First-principles data

AlSiP in No. 156, -3% uniaxial strain parallel to [0001]
functional: WC
cell volume per atom: 20.4 A^3/atom

Mg2Y2CuAu3 in No. 107
functional: r2SCAN+SOC
cell volume per atom: 19.7 A^3/atom

KYLuF7 in No. 38
functional: PET-MAD-S 1.6+D3(BJ) (machine-learned potential)
cell volume per atom: 16.3 A^3/atom

Ta3ZrW2 in P4/mmm
functional: EAM (force field)
cell volume per atom: 17.7 A^3/atom